a mean-field microkinetic model on rev-vdW-DF2 (worse than guessing on published processes) run on thermal ALD of NiSi on Ni/Si-terminated NiSi(111) from Ni(dmap)2, then SiH2I2, doses: 10 Pa for 2 s then 100 Pa for 10 s, with 5 s purges, dmap: 1-dimethylamino-2-propoxide (remark: this model missed its lab check; the precursor already loosens a ligand as it lands; the model has no sink for the precursor's carbon, so any that stays limits growth; some by-products' volatility is assumed; saturation is unsure, as dense layers rebuild the surface; no growth of NiSi, with solid SiO2 favoured; that may be false, as this functional puts deposition too far uphill; the cycles swing, perhaps falsely, and their mean is taken) finished: net growth per cycle (GPC) of Ni at 300 °C = 0.050 atoms/nm², net growth per cycle (GPC) of Si at 300 °C = 0.10 atoms/nm²
a mean-field microkinetic model on r²SCAN+rVV10//rev-vdW-DF2 (worse than guessing on published processes) run on thermal ALD of NiSi2 on Si-terminated NiSi2(111) from NiCp2, then SiHCl3, then H2, doses: 10 Pa for 2 s then 100 Pa for 10 s then 100 Pa for 10 s, with 5 s purges (remark: this model missed its lab check; growth from the precursor alone may be false; the model has no sink for the precursor's carbon, so any that stays limits growth; saturation is unsure, as dense layers rebuild the surface; self-limited growth, off the film's composition, with solid C favoured) finished: net growth per cycle (GPC) of Ni at 400 °C = 1.1 atoms/nm², net growth per cycle (GPC) of Si at 400 °C = 0.47 atoms/nm²
a mean-field microkinetic model on r²SCAN+rVV10//rev-vdW-DF2 (worse than guessing on published processes) run on thermal ALD of Ni2Si on Ni-terminated δ-Ni2Si(100) (b < a < c setting) using Ni(PF3)4 followed by SiH3Cl, doses: 10 Pa for 2 s then 100 Pa for 10 s, with 5 s purges (remark: this model missed its lab check; growth from the precursor alone may be false; saturation is unsure, as dense layers rebuild the surface; unlimited, CVD-like growth from an endless supply of gas, off the film's composition, with solid SiP favoured) finished: net growth per cycle (GPC) of Ni at 400 °C = 0.92 atoms/nm², net growth per cycle (GPC) of Si at 400 °C = 1.8 atoms/nm²